Simulation summary

fluorite-type samarium dihydride, (311) surface plane, 8.2 Å slab; DFT-PBEsol; specific surface energy: 1.27 J/m²
Ca4Ir (I41/amd), (001) surface, 4.0 Å film; r2SCAN+SOC (remark: doubtful: it includes the strain energy of another functional's geometry); specific surface energy: 0.48 J/m²
TaLaGe (P4/nmm), (100) surface plane, 10.1 Å slab; r2SCAN+SOC (remark: doubtful: it includes the strain energy of another functional's geometry); specific surface energy: 1.56 J/m²
Ta2VMo3 (P4/mmm), (101) surface, 9.0 Å film; DFT-PBEsol; specific surface energy: 3.35 J/m²